DFT results

Task: estimate the r2SCAN+rVV10 result for the reaction HfCp(NMe2)3 → Hf(C5H5)(NMe2)2* + NMe2* (HfCp(NMe2)3 = (cyclopentadienyl)tris(dimethylamido)hafnium) at a full inhibitor layer of isopropanol (bound by iPrOH → C3H7O* + ½ H2; 4.0 per nm²) on pristine W(110) (1.48 nm² surface unit cell).
Answer: Bader charge of the reacting W atom at the transition state 0.21 e, Bader charge of the reacting Hf atom at the transition state 2.28 e and Bader charge of the reacting N atom at the transition state -1.16 e